{"formula": "c-silicon", "case": "germanium–carbon complex (Ge_Si–C_i), charge 0, Cs symmetry, local vibrational mode: the 2nd highest of 2, mainly a stretch of Si-C", "xc": "r2SCAN", "share of the mode's kinetic energy (on the defect's C)": 0.75, "share of the mode's kinetic energy (on a Si 1.73 Å from the defect's C)": 0.21, "share of the mode's kinetic energy (on a Si 1.80 Å from the defect's C)": 0.04, "angle of the motion from a ⟨100⟩ direction (for the defect's C) [degrees]": 26}
{"formula": "alpha-quartz silica", "sg": "P3221", "case": "hydrogen–oxygen complex (H_i–O_i), charge -1, C1 symmetry, local vibrational mode: the only one, mainly a stretch of O-H", "xc": "r2SCAN", "share of the mode's kinetic energy (on the defect's H)": 0.94, "share of the mode's kinetic energy (on an O 0.96 Å from the defect's H)": 0.06, "angle of the motion from the c axis (for the defect's H) [degrees]": 63}
{"formula": "4H-silicon carbide", "case": "boron–oxygen complex (B_C–O_C), 4H polytype, charge +1, Cs symmetry, local vibrational mode: the only one, mainly a stretch of Si-B", "xc": "r2SCAN", "remark": "may lie within the host's longitudinal optical band", "share of the mode's kinetic energy (on the defect's B)": 0.66, "share of the mode's kinetic energy (on a Si 1.85 Å from the defect's B)": 0.13, "angle of the motion from the c axis (for the defect's B) [degrees]": 83}
{"formula": "diamond-cubic Ge", "sg": "Fd-3m", "case": "interstitial H, at the measured lattice, charge -1, C3v symmetry, local vibrational mode: the highest of 2, mainly a stretch of Ge-H", "xc": "r2SCAN", "remark": "the cell may be too small", "share of the mode's kinetic energy (on the defect's H)": 0.99, "angle of the motion from a ⟨111⟩ direction (for the defect's H) [degrees]": 0}
{"formula": "hexagonal lanthanum oxide", "sg": "P-3m1", "case": "hydrogen–hydrogen complex (H_i–H_i), charge +2, at a 4-fold site of O, C1 but nearly Cs symmetry, local vibrational mode: the highest of 6, shared by the defect's H and H", "xc": "r2SCAN", "share of the mode's kinetic energy (on the other of the defect's two H)": 0.68, "share of the mode's kinetic energy (on one of the defect's two H)": 0.25, "share of the mode's kinetic energy (on an O 0.99 Å from the defect's H)": 0.05, "angle of the motion from the c axis (for the other of the defect's two H) [degrees]": 60}
{"formula": "monoclinic hafnium oxide", "case": "carbon–lutetium complex (C_O–Lu_Hf), charge +3, at a 3-fold site of O, C1 symmetry, local vibrational mode: the highest of 3", "xc": "r2SCAN", "remark": "the structure may be metastable in r2SCAN", "share of the mode's kinetic energy (on the defect's C)": 0.63, "share of the mode's kinetic energy (on an O 1.31 Å from the defect's C)": 0.29, "share of the mode's kinetic energy (on an O 1.33 Å from the defect's C)": 0.07}
{"formula": "β-silicon nitride", "case": "oxygen–oxygen complex (O_i–O_i), charge -2, C1 symmetry, local vibrational mode: the only one found about its light atoms, an asymmetric N-N-Si stretch", "xc": "r2SCAN", "remark": "the defect has a further local mode, which wasn't calculated; may lie within the host's longitudinal optical band", "share of the mode's kinetic energy (on the defect's N)": 0.54, "share of the mode's kinetic energy (on an N 1.45 Å from the defect's N)": 0.29, "share of the mode's kinetic energy (on a Si 1.61 Å from the defect's O)": 0.08, "angle of the motion from the c axis (for the defect's N) [degrees]": 88}
{"formula": "alpha-gallium nitride", "case": "iron–silicon complex (Fe_Ga–Si_Ga), charge +1, C1 symmetry, local vibrational mode: the 7th highest of 7, in a phonon gap", "xc": "r2SCAN", "share of the mode's kinetic energy (on the defect's Si)": 0.41, "share of the mode's kinetic energy (on an N 1.79 Å from the defect's Si)": 0.12, "share of the mode's kinetic energy (on an N 1.77 Å from the defect's Si)": 0.07, "share of the mode's kinetic energy (on an N 1.78 Å from the defect's Si, the higher in share of 2 such)": 0.06, "share of the mode's kinetic energy (on an N 1.78 Å from the defect's Si, the lower in share of 2 such)": 0.04, "angle of the motion from the c axis (for the defect's Si) [degrees]": 12}
{"formula": "CuAu-type In0.5Ga0.5As", "case": "silicon–hydrogen complex (Si_Ga–H_i), In and Ga in alternate (001) planes (the real alloy is mostly random), charge 0, Cs symmetry, local vibrational mode: the 3rd highest of 5, a bend or wag of H across its bond to Si", "xc": "r2SCAN", "share of the mode's kinetic energy (on the defect's H)": 0.98, "angle of the motion from the c axis (for the defect's H) [degrees]": 38}
{"formula": "2H-molybdenum disulfide", "case": "hydrogen–hydrogen complex (H_i–H_i), 2H polytype, at the measured lattice, charge 0, Ci symmetry, local vibrational mode: the 2nd highest of 4, mainly a rattling of the whole H2 molecule", "xc": "r2SCAN", "share of the mode's kinetic energy (on one of the defect's two H)": 0.48, "share of the mode's kinetic energy (on the other of the defect's two H)": 0.47, "angle of the motion from the c axis (for one of the defect's two H) [degrees]": 8}
{"formula": "zinc-blende aluminum arsenide", "sg": "F-43m", "case": "oxygen–hydrogen complex (O_As–H_i), charge 0, Cs symmetry, local vibrational mode: the 3rd highest of 10 found about its light atoms, a bend or wag of H across its bonds to Al and Al", "xc": "r2SCAN", "remark": "further local modes may be missing", "share of the mode's kinetic energy (on the defect's H)": 0.86, "share of the mode's kinetic energy (on the defect's O)": 0.09, "angle of the motion from a ⟨110⟩ direction (for the defect's H) [degrees]": 0}
{"formula": "diamond (carbon)", "case": "interstitial hydrogen, charge -1, D3d symmetry, local vibrational mode: the highest of 2", "xc": "r2SCAN", "share of the mode's kinetic energy (on the defect's H)": 0.97, "angle of the motion from a ⟨111⟩ direction (for the defect's H) [degrees]": 1}
{"formula": "α-Al2O3", "sg": "R-3c", "case": "F on O's site next to interstitial H, charge 0, C1 symmetry, local vibrational mode: the 2nd highest of 3", "xc": "r2SCAN", "share of the mode's kinetic energy (on the defect's H)": 0.93, "angle of the motion from the c axis (for the defect's H) [degrees]": 76}
{"formula": "ordered Hf0.5Zr0.5O2", "sg": "Pc", "case": "scandium–hydrogen complex (Sc_Hf–H_i), polar orthorhombic phase, Hf and Zr in alternate (001) planes, charge +1, C1 symmetry, local vibrational mode: the 3rd highest of 3, a bend or wag of H across its bond to O", "xc": "r2SCAN", "remark": "may lie within the host's longitudinal optical band", "share of the mode's kinetic energy (on the defect's H)": 0.83, "share of the mode's kinetic energy (on an O 0.98 Å from the defect's H)": 0.05}
{"formula": "m-zirconia", "case": "interstitial carbon, charge +4, C1 symmetry, local vibrational mode: the highest of 4", "xc": "r2SCAN", "remark": "the structure may be metastable in r2SCAN", "share of the mode's kinetic energy (on the defect's C)": 0.74, "share of the mode's kinetic energy (on an O 1.28 Å from the defect's C, the higher in share of 2 such)": 0.14, "share of the mode's kinetic energy (on an O 1.28 Å from the defect's C, the lower in share of 2 such)": 0.11}
{"formula": "IGZO", "sg": "P2/m", "case": "nitrogen–vacancy complex (N_O–v_In), Ga and Zn ordered in rows, charge +2, C1 symmetry, local vibrational mode: the highest of 3", "xc": "r2SCAN", "share of the mode's kinetic energy (on the defect's N)": 0.53, "share of the mode's kinetic energy (on an O 1.27 Å from the defect's N)": 0.24, "share of the mode's kinetic energy (on an O 1.26 Å from the defect's N)": 0.23}
{"formula": "α-calcium fluoride", "case": "oxygen–vacancy complex (O_F–v_F), charge 0, C2v symmetry, local vibrational mode: the highest of 3", "xc": "r2SCAN", "share of the mode's kinetic energy (on the defect's O)": 0.73, "share of the mode's kinetic energy (on a Ca 2.21 Å from the defect's O, the higher in share of 2 such)": 0.04, "share of the mode's kinetic energy (on a Ca 2.21 Å from the defect's O, the lower in share of 2 such)": 0.04, "angle of the motion from a ⟨110⟩ direction (for the defect's O) [degrees]": 0}
{"formula": "zircon-type hafnium silicate", "case": "aluminum–hydrogen complex (Al_Si–H_i), charge 0, C1 symmetry, local vibrational mode: the highest of 4, mainly a stretch of O-H", "xc": "r2SCAN", "share of the mode's kinetic energy (on the defect's H)": 0.94, "share of the mode's kinetic energy (on an O 0.98 Å from the defect's H)": 0.06, "angle of the motion from the c axis (for the defect's H) [degrees]": 86}
{"formula": "cuprous oxide", "sg": "Pn-3m", "case": "vacancy–hydrogen complex (v_O–H_i), charge +1, D2d but nearly Td symmetry, local vibrational mode: the 2nd highest of 2", "xc": "r2SCAN", "remark": "the H fills the vacancy", "share of the mode's kinetic energy (on the defect's H)": 0.99, "angle of the motion from a ⟨100⟩ direction (for the defect's H) [degrees]": 9}
{"formula": "beta-gallium oxide", "sg": "C2/m", "case": "iron–hydrogen complex (Fe_Ga–H_i), charge +1, at a 6-fold site of Ga, Cs symmetry, local vibrational mode: the highest of 3, mainly a stretch of O-H", "xc": "r2SCAN", "share of the mode's kinetic energy (on the defect's H)": 0.91, "share of the mode's kinetic energy (on an O 1.06 Å from the defect's H)": 0.08}